We ran PBEsol on ordered Si$_{1.5}$Ge$_{0.5}$C(0 1 0) [Cc] (5.1 Å film) and found that its computed bandgap is 0.00 eV.
When indium monoantimonide-I(1 1 0) (6.9 Å film) is calculated with rev-vdW-DF2, the electron affinity (EA) is 4.52 eV. In the lab, it shows an electron affinity of 4.59 eV (single crystal, (110) face, photoelectric threshold minus gap).
When a (0 0 1) slab of CoWP (cobalt tungsten phosphide) [Pnma] (13.4 Å film) is calculated with LDA, the WF is 4.61 eV.
We ran PBE on antimony on the tellurium site (3-fold site) in a sheet of GeBi$_{2}$Te$_{4}$ (1 in 16) and found that its substitution energy is 1.17 eV.
We ran PBE0 on MgCdGe2As4 [I-4] (remark: doubtful: it includes the strain energy of another functional's geometry) and found that its alloy formation enthalpy from the I$\bar{4}$2d parent compounds CdGeAs$_{2}$ and MgGeAs$_{2}$ is -4.230 meV/atom.
When Al$_{4}$HfZrC$_{5}$ (aluminum hafnium zirconium carbide) [R3m] is calculated with PBE, the near-Fermi-level density of states (DOS, window half-width ≈ 0.4 eV) is 0.151 states/eV per atom.
We ran PBE on a (0 1 0) slab of InGaAlP$_{3}$ (indium gallium aluminum phosphide) [Cm] (8.0 Å film) and found that its electron affinity (EA) is 4.03 eV.
When a (1 1 1) slab of Ag-Pd compound Ag$_{3}$Pd [Pm$\bar{3}$m] (11.8 Å film) is calculated with PBE, the WF is 4.59 eV.
When HfZrTi$_{2}$Si$_{8}$ (hafnium zirconium titanium silicide) [Cm] is calculated with PBEsol, the D$_{calc}$ is 5.431 g/cm3, the nearest-neighbor distance averaged over all atoms is 2.521 angstrom, the lattice parameter a is 7.177 angstrom, the b lattice parameter is 7.199 angstrom, the c lattice constant is 7.212 angstrom and the conventional unit-cell parameter β is 104.4 deg.
We ran r2SCAN on Cl substituting for Se (site 1 of 2) in Mg2SSe [R3m] (1 in 8) and found that its lattice parameter a is 4.113 angstrom, its c lattice constant is 40.32 angstrom, its mean dopant–neighbour distance over the 4 closest atoms is 2.637 angstrom and its relative variation of the volume per atom is 0.699 %.
When Cd$_{3}$HgZnTe$_{5}$ (cadmium mercury zinc telluride) [Cm] is calculated with r2SCAN, the direction-averaged hole mass m$_{h}$ (harmonic mean) is 0.177 mₑ.
We ran LDA on ReSTe(0 0 1) [F$\bar{4}$3m] (15.3 Å film) (remark: doubtful: it includes the strain energy of another functional's geometry) and found that its surface energy γ is 0.76 J m⁻².